DFT results

pristine monoclinic ZrO2(-111), Br atom (in Br3Si; bonded to Si; one of 2 alike) of reacted SiBr4 (split into Br3Si (on O and Zr) and Br (on Zr)), coverage 0.75 × 10¹⁴ cm⁻² / r2SCAN ΔSCF on r2SCAN+rVV10 geometries (remark: not checked against measurements; other products may be lower) / Br 3d5/2 core-electron binding energy shift (ΔCEBE) relative to Br bound to Si in an isolated SiBr4 molecule: -0.79 eV / Br 3d5/2 BE shift, initial-state part (reference: Br bonded to Si in gas-phase SiBr4): 0.11 eV / Br 3d5/2 core-level shift minus its initial-state part, relative to Br bonded to Si in gas-phase SiBr4: -0.90 eV
a-HfO2 functionalized with OH at 6.7 groups/nm², Br atom (bonded to Hf of the surface; accepting an H bond from O) of reacted SiBr4 (split into Br3Si (on O) and Br (on Hf)), coverage 0.84 × 10¹⁴ cm⁻² / r2SCAN ΔSCF on r2SCAN+rVV10 geometries (remark: not checked against measurements; one small patch, and a learned potential made the glass; other products may be lower) / Br 3d5/2 core-electron binding energy shift (ΔCEBE) relative to Br bound to Si in an isolated SiBr4 molecule: -3.77 eV / Br 3d5/2 BE shift, initial-state part (reference: Br bonded to Si in gas-phase SiBr4): -2.55 eV / Br 3d5/2 core-level shift minus its initial-state part, relative to Br bonded to Si in gas-phase SiBr4: -1.22 eV